{"formula": "Zn at the Σ9 (114)[1-10] symmetric tilt grain boundary in bcc W", "case": "substituting for W, 4.69 solute atoms per nm²", "xc": "r2SCAN", "shortest Zn-W contact [angstrom]": 2.57, "Bader charge of the Zn solute [e]": -0.35, "solute-induced expansion normal to the boundary (relative to the clean boundary) [angstrom]": -0.30}